First-principles data

DFT-r2SCAN run on RhTl2F6 (space group Fm-3m, #225), uniaxially strained by -3% along [110], zero transverse strain finished: magnetic moment per atom = 0.11 μ_B/atom
DFT-r2SCAN run on CoLaGe (space group P4/nmm, #129) (remark: doubtful: it relaxed to a cell whose proportions differ from the given one's by over 8%) finished: magnetic moment per atom = 0.47 μ_B/atom